Cu3Mn3O8 in R-3m was studied in HSE06 hybrid DFT, where its calculated smallest direct band-gap energy E$_g$,dir equals 0.40 eV. Within r2SCAN+U, CrCm2SbO7 in Imma is found to have a calculated smallest direct band-gap energy E$_g$,dir of 2.35 eV and a calculated E$_g$ (with SOC) of 1.80 eV. Within HSE06 hybrid DFT, Bi$_{12}$CoO$_{20}$ sillenite is found to have a calculated smallest direct band-gap energy E$_g$,dir of 2.30 eV and a calculated E$_g$ (with SOC) of 2.31 eV. C$_{12}$H$_{12}$CuN$_2$O$_2$S in P$\bar{1}$ was studied in HSE06 hybrid DFT, where its calculated smallest direct band-gap energy E$_g$,dir equals 3.28 eV. Within HSE06 hybrid DFT, Bi2 Eu2 O1 Sr2 in I4/mmm is found to have a calculated smallest direct band-gap energy E$_g$,dir of 0.81 eV. Br6 Li2 Sn1 V1 in R3 was studied in HSE06 hybrid DFT, where its calculated smallest direct band-gap energy E$_g$,dir equals 3.52 eV and its calculated E$_g$ (with SOC) equals 3.47 eV. Within HSE06 hybrid DFT, Br6 Fe1 Mn1 Rb2 in C2/m is found to have a calculated smallest direct band-gap energy E$_g$,dir of 3.42 eV. Within GW (G0W0@HSE06), Hg3CdS4 in I-42m is found to have a calculated smallest direct band-gap energy E$_g$,dir of 1.05 eV, a Z$_{VBM}$ of 0.76, a quasi-particle pole strength at the conduction band bottom of 0.80, a calculated E$_g$ (with SOC) of 0.99 eV and a calculated smallest direct gap including spin–orbit coupling (SOC) of 0.99 eV.